At the r²SCAN level, the N interstitial in Sc₂ZrCo (No. 62) shows a total magnetic moment of the cell with one extra N atom relative to the pristine cell of 0.00 μ_B.
At the r²SCAN level, the N interstitial in La₂Ga₃ (No. 63) shows a total magnetic moment of the cell with one extra N atom relative to the pristine cell of 0.00 μ_B.